Computed values

formula; system; functional; remark; ¹⁹⁵Pt dipolar hyperfine constant A_dip (A∥ = A_iso + 2A_dip) [MHz]
monoclinic ZrO2; platinum replacing zirconium, charge -1, spin 1/2, about C1 symmetry, nucleus: Pt with 6 O at 1.98 to 2.29 Å, part of the defect and with the most spin; PBEsol on HSE06 geometries; "transition-metal guests' couplings missed their lab check; this charge is never the stable one; the orbital term is left out, and may be large"; 242
diamond cubic Si; bismuth substitutional adjacent to a platinum substitutional, charge 0, spin 1/2, about Cs symmetry, nucleus: Pt with 3 Si at 2.31 to 2.33 Å and 1 Bi at 2.65 Å, part of the defect and with the most spin; DD-PBE0 on HSE06 geometries; "transition-metal guests' couplings missed their lab check; the ground state is unsure; the orbital term is left out, and may be large"; 124